Computed values

Calculations on a bilayer of PtSSe (S-Pt-Se from the bottom) in AbC AbC stacking (stacking listed bottom to top, anions in uppercase) with r2SCAN+rVV10 (remark: not checked against measurements) yield an electrostatic potential step (vacuum above minus below) of 1209.7 mV and an electron transfer from the lower layer to the upper of 8.23 ×10¹² cm⁻².

With r2SCAN ΔSCF, we obtain for an In atom (neighbours O at 2.07, 2.11, 2.19 and 2.26 Å; H at 1.80 and 2.44 Å; nearest metal Zn at 3.07 Å; 1.8 Å from the defect) at an O vacancy holding two H (charge 0; as two H on metals; the missing O was bonded to 1 In, 1 Ga and 2 Zn; nearest metals In at 2.1 Å, Zn at 2.1 Å, Zn at 2.1 Å, Ga at 2.5 Å and Zn at 3.4 Å) in amorphous multicomponent oxide with In, Ga and Zn cations in a mole ratio of 1:1:2 (remark: not checked against measurements; a learned potential made the glass) a core-level In 3d binding-energy shift (relative to its element's mean in the defect-free film) of 0.12 eV.

With rev-vdW-DF2, we obtain for adsorbed cyclo-CH₂CH₂CH₂CH₂CH on the (111) surface of platinum a net Bader charge on the adsorbate of 0.11 e, a work function change on adsorption (one adsorbate per 1.29 nm²) of -0.68 eV and a highest harmonic wavenumber of the adsorbate of 2998 cm-1.

With r2SCAN+rVV10, we obtain for Zn/Ag(111) (single adatom) (remark: this method missed its lab check on metal adatoms) an adsorption energy from the free atom (negative if bound) of -1.082 eV.